Computed values

DD-r2SCAN gives Ca on Zr's site in monoclinic ZrO2 (P21/c) (net spin 0 μB at charge 0 and 1 μB at charge -1) (remark: one charge is never the lowest (negative U)) a ΔQ in the one-dimensional configuration coordinate diagram (0/-1) of 6.93 amu^½ Å and a max. atomic displacement, 0/-1 of 1.38 Å. HSE06 predicts that a near-interfacial C_i defect in the SiO2-on-4H-SiC(1-100) structure (1.1 Å into the amorphous SiO2 from interface 1, bonded to 1 C + 1 O at charge +2, bonded to 1 O + 2 Si at charge -2) (remark: one site in one model; includes a wider rearrangement of the stack; the defect moves or rebonds away from this site; this method missed its lab check; includes rebonding) has a ΔQ = (Σ mi ΔR_i²)^½ between charge states +2 and +1 of 21.1 amu^½ Å. HSE06 predicts that a Si vacancy near the interface of SiO2 on Si(001) under 1.5% biaxial tension (2.1 Å into the Si from interface 1, at a site bonded to 4 Si) (remark: one site in one model; one charge is only metastable; the defect moves or rebonds away from this site; includes a wider rearrangement of the stack; a lower state of another sort isn't counted; this method missed its lab check; includes rebonding) has a ΔQ = (Σ mi ΔR_i²)^½ between charge states -1 and -2 of 11.9 amu^½ Å. HSE06 gives B on Ga's site next to a vacancy of Ga in wurtzite GaN (P63mc) (net spin 3 μB at charge 0 and 2 μB at charge -1, in a metastable form at charge -1) (remark: the spin is unsure) a ΔQ in the one-dimensional configuration coordinate diagram (0/-1) of 1.65 amu^½ Å and a max. atomic displacement, 0/-1 of 0.12 Å. HSE06 gives a Cd atom occupying a Si lattice site (Cd_Si) in low quartz (SiO2) (net spin 4 μB at charge +2 and 3 μB at charge +1, in a metastable form at charge +1) (remark: the same atoms are lower as another defect; the spin is unsure) a ΔQ in the one-dimensional configuration coordinate diagram (+2/+1) of 3.67 amu^½ Å and a max. atomic displacement, +2/+1 of 0.27 Å. HISS gives the vacancy–vacancy complex (v_In–v_O) in InGaZnO4 (P2/m) (with its cations ordered, on the In site with 6 O neighbours at a mean 2.19 Å and the O site with 3 In + 1 Zn neighbours at a mean 2.12 Å, net spin 1 μB at charge +2 and 2 μB at charge +1, in a metastable form at charge +2) (remark: may be a broken-symmetry spin state; one charge is never the lowest (negative U)) a ΔQ in the one-dimensional configuration coordinate diagram (+2/+1) of 3.09 amu^½ Å and a max. atomic displacement, +2/+1 of 0.15 Å. HSE06 gives a Se atom occupying a N lattice site (Se_N) in β-Si3N4 (P63/m) (on the N site with 3 Si neighbours at a mean 1.74 Å, net spin 0 μB at charge -1 and 1 μB at charge -2, in a metastable form at charge -1) (remark: it has rearranged away from the named sites; one charge is never the lowest (negative U)) a ΔQ in the one-dimensional configuration coordinate diagram (-1/-2) of 4.34 amu^½ Å and a max. atomic displacement, -1/-2 of 0.41 Å. DD-r2SCAN predicts that a single vacancy (v_Ge) in Ge (net spin 2 μB at charge -2 and 1 μB at charge -3) (remark: the spin is unsure) has a ΔQ in the one-dimensional configuration coordinate diagram (-2/-3) of 2.09 amu^½ Å and a max. atomic displacement, -2/-3 of 0.08 Å. HSE06 predicts that a Sr atom occupying a Hf lattice site (Sr_Hf) in m-HfO2 (net spin 1 μB at charge -1 and 0 μB at charge -2) (remark: one charge is never the lowest (negative U)) has a ΔQ in the one-dimensional configuration coordinate diagram (-1/-2) of 3.63 amu^½ Å and a max. atomic displacement, -1/-2 of 0.26 Å. HSE06 predicts that interstitial H near the interface of SiO2 on Si0.5Ge0.5(001) strained to Si (5.6 Å into the amorphous SiO2 from interface 1, bonded to 1 O at charge +1, bonded to 1 Si at charge -1) (remark: one site in one model; one charge is only metastable; its depth differs with its charge; this method missed its lab check; includes rebonding) has a ΔQ = (Σ mi ΔR_i²)^½ between charge states 0 and -1 of 7.1 amu^½ Å. DD-r2SCAN gives a vacancy of Al in alpha-Al2O3 (R-3c) (net spin 2 μB at charge +1 and 3 μB at charge 0, in a metastable form at charge +1) (remark: may be a broken-symmetry spin state; the spin is unsure) a ΔQ in the one-dimensional configuration coordinate diagram (+1/0) of 1.65 amu^½ Å and a max. atomic displacement, +1/0 of 0.19 Å. r²SCAN gives an Au atom occupying a Si lattice site (Au_Si) in 4H-SiC (P63mc) (on the hexagonal site of Si, net spin 1 μB at charge -2 and 0 μB at charge -3) a ΔQ in the one-dimensional configuration coordinate diagram (-2/-3) of 0.64 amu^½ Å and a max. atomic displacement, -2/-3 of 0.04 Å.